Simulation summary

| Compound | Symmetry | System | Functional | Remark | Result |
|---|---|---|---|---|---|
| Al3 Ru2 | No. 139 | lanthanum diffusion via vacancies, on Ru's site, paired with a vacancy of Ru | r2SCAN | not checked against measurements; activation energies built on it missed their lab check | migration barrier within the (001) plane 4.13 eV; upper limit on the migration energy for diffusion in all three dimensions 8.35 eV; highest saddle-point energy for solute jumps, relative to the most stable solute–vacancy pair 4.13 eV |
| titanium disilicide | No. 63 | antimony diffusion via vacancies, on Si's site, paired with a vacancy of Si, axes a < c < b | RPBE on r2SCAN geometries | not checked against measurements; activation energies built on it missed their lab check | migration barrier within the (010) plane 1.10 eV; upper limit on the migration energy for diffusion in all three dimensions 2.45 eV; highest saddle-point energy for solute jumps, relative to the most stable solute–vacancy pair 0.70 eV |
| titanium carbide | No. 225 | germanium diffusion via vacancies, on C's site, paired with a vacancy of C | r2SCAN | not checked against measurements; activation energies built on it missed their lab check | activation energy for migration in three dimensions 2.65 eV; highest saddle-point energy for solute jumps, relative to the most stable solute–vacancy pair 2.14 eV |
| tungsten | No. 223 | platinum diffusion via vacancies, on W's site, paired with a vacancy of W | PBEsol on r2SCAN geometries | not checked against measurements | activation energy for migration in three dimensions 3.50 eV; highest saddle-point energy for solute jumps, relative to the most stable solute–vacancy pair 2.95 eV; impurity–vacancy binding energy (positive if attractive) 0.38 eV |
| tungsten disilicide | No. 139 | interstitial rhodium diffusion | PBEsol on r2SCAN geometries | not checked against measurements | migration barrier within the (001) plane 3.49 eV; upper limit on the migration energy for diffusion in all three dimensions 3.78 eV |
| ruthenium monosilicide | No. 221 | tungsten diffusion via vacancies, on Ru's site, paired with a vacancy of Ru | RPBE on r2SCAN geometries | not checked against measurements; activation energies built on it missed their lab check | activation energy for migration in three dimensions 3.31 eV; highest saddle-point energy for solute jumps, relative to the most stable solute–vacancy pair 3.31 eV |
| molybdenum phosphide | No. 187 | tantalum diffusion via vacancies, on Mo's site, paired with a vacancy of Mo | r2SCAN | not checked against measurements; a structure wasn't relaxed in its final electronic state; activation energies built on it missed their lab check | migration barrier within the (001) plane 4.12 eV; upper limit on the migration energy for diffusion in all three dimensions 5.78 eV; highest saddle-point energy for solute jumps, relative to the most stable solute–vacancy pair 4.05 eV |
| niobium diboride | No. 191 | interstitial vanadium diffusion | r2SCAN | not checked against measurements; the ideal crystal is unstable in this method | migration barrier within the (001) plane 1.34 eV; activation energy for migration in three dimensions 2.00 eV; dissolution energy of V at the rate-limiting saddle point (reference: bulk vanadium) 9.30 eV; E_int − E_min, with E_int for the true interstitial and E_min for the lowest-energy form, on a host site 0.99 eV; interstitial migration energy E_m along a path that never takes a substitutional site 0.35 eV |